Computed values

HfO₂ with an amorphous structure, reaction Hf-O + H2S → Hf-SH + H-O of one molecule with one Hf-O bond, at one 2.08 Å bond picked for a low transition state and for a low product, with the attacked Hf bonded to 6 O, and the leaving O to 3 Hf at angles of 106° and 147° to the bond, at the transition state
functional: r2SCAN+rVV10
remark: a learned potential made the glass; other bonds change too; the highest of 2 saddles; the attacked bond doesn't fully break; a higher saddle may lie on the way
Bader effective charge of the Hf being attacked: 2.61 e
Bader charge on the leaving O atom: -1.27 e
Bader charge on the S atom of the molecule: -0.62 e
Bader charge of the transferred hydrogen: 0.57 e

organosilicate glass (SiCOH) with CH2 as a quarter of its bridges (modelled as Si32C16O48H32), reaction Si-O + CH3OH → Si-OCH3 + H-O of one molecule with one Si-O bond, at one 1.64 Å bond picked for a low transition state, with the attacked Si bonded to 3 O and 1 C, and the leaving O to 2 Si at an angle of 131° to the bond, before the molecule comes
functional: r2SCAN+rVV10
remark: the glass is a bond-switching model
Bader effective charge of the Si being attacked: 3.14 e
Bader charge on the leaving O atom: -1.64 e

hydrogen at an interstitial site near the junction of orthorhombic-phase Hf₀.₅Zr₀.₅O₂(100) and amorphous SiO₂, 6.4 Å inside a-SiO₂ from interface 1, coordinated by 1 O (q = +1) or 1 Si (q = -1)
functional: HISS
remark: one site in one model; a metastable level in HSE06; the H stays a proton, with its electrons on the stack's own atoms; its depth differs with its charge; the same calculation in HSE06 missed its lab check
ε(0/-1) above the valence band of orthorhombic-phase Hf₀.₅Zr₀.₅O₂: 4.56 eV

amorphous 5:1:3 indium-gallium-zinc oxide, O atom (bonded to 2 In and 2 Zn; 3.30 Å from the defect) at interstitial H (charge -1; as H on metal; nearest metals Zn at 1.7 Å, In at 1.9 Å, Zn at 2.6 Å, In at 3.2 Å and In at 3.3 Å)
functional: r²SCAN
remark: not checked against measurements; a learned potential made the glass; usually not the lowest form at this charge; includes a lasting rearrangement of the glass; without the cell's charged background, about 0.2 eV higher per unit of positive charge; with the core hole its sign may differ
O 1s XPS binding energy shift (initial-state approximation) referenced to the mean of all O sites in the defect-free film: 0.29 eV
initial-state contribution to the O 1s binding energy shift, referenced to the same atom with no defect present: 0.08 eV